DFT results

## wurtzite ZnO in P63mc, Ag on Zn's site next to Sn on Zn's site, charge +2, spin 1/2, about C1 symmetry, nucleus: Zn with 4 O at 1.96 to 1.98 Å, 3.44 Å from the atom with the most spin
r2SCAN on HSE06 geometries results
remark: the isotropic part lacks core polarization
⁶⁷Zn isotropic hyperfine interaction A_iso: -7.41 MHz
axial hyperfine parameter b(⁶⁷Zn) (where A∥ = a + 2b): -1.15 MHz